Q: What does ωB97X-D3(BJ) give for gaseous CHBrI2⁻ (doublet, anion of: bromodiiodomethane)?
A: The maximum Br–C–I valence angle is 114 °, the smallest angle between C–H and C–I bonds at the same C atom is 96 °, the maximum H–C–I valence angle is 109 ° and the θ_I-C-I is 114 °.